DFT results

Within r²SCAN with semicore states, an O atom (bonded to 1 Ga and 3 Zn at 1.84 to 2.17 Å) in non-crystalline InGaZnO₄ formed by cooling at 270 kelvin per picosecond (defect-free, quenched sample 7) (remark: such values missed their lab check; a learned potential made the glass) is found to have a ¹⁷O quadrupole coupling constant (C_Q) of -3.62 MHz.